DFT results

formula  symmetry  system  theory  remark  result  lab value
ordered Sn0.25Ge1.75C  #156  under uniaxial strain of +1% in the [11-20] direction, other dimensions fixed  PET-MAD-S 1.6 (machine-learned potential)  -  strain energy per atom 0.999 meV per atom; tension-positive uniaxial stress 2.003 GPa  -
BaGeAs2O8  C2/m  -1% biaxial strain in the (001) plane  r²SCAN  -  volume 14 Å³/atom  -
Ba2In2O5  #46  -1.2% uniaxial deformation along [100]  GGA-PBEsol  doubtful  mean high-frequency relative permittivity 4.661; zero-frequency electronic refractive index (directional average) 2.159  -
AuIn3As2Te2  #115  -  GGA-PBEsol  -  lowest q = 0 optical phonon frequency ν_opt (minus sign if imaginary) 19.46 cm-1  -
Sn2GeSTe2  #156  -  GGA-PBEsol  -  E_f -0.3 eV/atom  -
CsAuMnTe2  #67  in the unit cell of CsAuHgTe2  r²SCAN  -  maximum local spin moment 4.571 μ_B  -
FeB-type HfSi  Pnma  -  PET-OMAD-S (machine-learned potential)  -  E_f -0.9 eV/atom  formation enthalpy -34 kcal/mol (298 K, listed as formation energy)
MgAcGeBr  #166  1 GPa  HSE06+D3(BJ)  -  calculated band gap 1.3 eV  -
YbNi4Au  #216  -  r²SCAN  4f moments left out  magnetic moment per atom 0.3 Bohr magnetons per atom  -
ordered Sc0.25In0.25Al0.5N  #160  (0001) biaxial strain, ε_∥ = +1.5%, ε_⊥ = 0  GGA-PBEsol  -  strain energy per atom 7.442 meV per atom; avg. in-plane stress (+ = tension) 7.977 GPa  -
BSi2P  I-42d  at 6 GPa  r²SCAN  -  calculated min. direct gap 0.464 eV  -
InAl2BN4  P-42m  -  r²SCAN  -  cell parameter a 4.381 angstrom; c 4.273 angstrom; volumetric mass density 4.771 g/cc; average distance from each atom to its closest neighbor 1.778 angstrom; minimum first-shell distance around N 1.663 angstrom; longest N–X distance (X = first-shell neighbor) 1.663 angstrom  -
ordered Cs0.25Rb0.25Na0.5Br0.25Cl0.75  #8  -  GGA-PBEsol  -  volume 31 Å³/atom  -
Sr4TeSe3  P4/mmm  -  GGA-PBEsol  -  Θ_D (elastic) 249.1 K  -
ZrMo2O8  C2/c  -  r²SCAN  -  lowest q = 0 optical phonon frequency ν_opt (minus sign if imaginary) 65.64 cm-1; mean high-frequency relative permittivity 4.555; zero-frequency electronic refractive index (directional average) 2.134  -
ordered Cd0.8Hg0.2Te  #44  -  r²SCAN  -  electron effective mass 0.07 m₀  -
ordered Mg0.5Cd0.5S0.75Se0.25  #8  -  HSE  -  calculated band gap 3.0 eV  -
AlSn3Cu2  #42  -  PET-OMat-S (machine-learned potential)  -  volume 20 Å³/atom  -
Li2YO6I  #148  -  GGA-PBEsol  -  calculated min. direct gap 3.064 eV  -
HfNiRhIn  F-43m  -  r²SCAN  -  volumetric mass density 11.77 g/cc; average distance from each atom to its closest neighbor 2.752 angstrom; cell parameter a 6.356 angstrom; average distance from the Ni site to its 8 nearest neighbors 2.752 angstrom  -
Mg4NiTl  #97  -  r²SCAN  -  DOS within ~0.2 eV of E_F 0.373 states/eV per atom  -
Mg2YIn5O2  #139  -  HSE  -  DOS within ~0.4 eV of E_F 0.347 states/eV per atom; Γ-point frequency of the computational cell's topmost phonon branch 473.3 cm-1  -
CaBe2PAs  I4mm  -  WC+SOC  -  calculated band gap 0.5 eV  -
AgGeNS  #15  -  SevenNet-l3i5+D3(BJ) (machine-learned potential)  -  volume 20 Å³/atom  -